First-principles data

| compound | symmetry | system | theory | result |
|---|---|---|---|---|
| La3Al3N2O6 | Cm | +3% uniaxial strain along [010] | MACE-MPA-0 (machine-learned potential) | strain-induced change in total energy 6.429 meV/atom; σ$_{uniaxial}$ (tensile > 0) 4.473 GPa |
| MgCdZn$_{2}$O$_{4}$ | Pm | - | HSE06@PBE | computed bandgap 2.3 eV |